[r²SCAN on HSE06 geometries] ordered Hf0.5Zr0.5O2 in Pc, silicon–nitrogen defect pair (Si_Hf–N_O), polar orthorhombic phase, Hf and Zr in alternate (001) planes, charge +2, spin 1/2, on the O site with 2 Hf and 2 Zr at a mean 2.19 Å, about C1 symmetry, nucleus: N with 1 O at 1.36 Å, 1 Si at 1.81 Å and 1 Zr at 2.39 Å, part of the defect and with the most spin (remark: the sign means little, as η is near 1): quadrupole coupling eQVzz/h of ¹⁴N = 4.98 MHz